The (110) surface of Y3PdAg2 in P4/mmm (7.5-Å-thick slab) was studied in optB86b-vdW (remark: doubtful: it includes the strain energy of another functional's geometry), where its surface energy equals 1.21 J/m2.
Within PET-MAD-S 1.6 (machine-learned potential), a bromine-for-fluorine substitution (Br_F) (site 2 of 6) in Ba2TiOF6 in Cc (1 out of 24) is found to have a substitution energy of 3.67 eV.
Within r2SCAN+D3(BJ), In substituting for Sn in KSnH in P-1 (1 in 12) is found to have a substitution energy of 0.55 eV.
Zr4N5 in I4/m was studied in DFT (LDA) (remark: doubtful: it includes the strain energy of another functional's geometry), where its formation energy equals -1.94 eV/atom.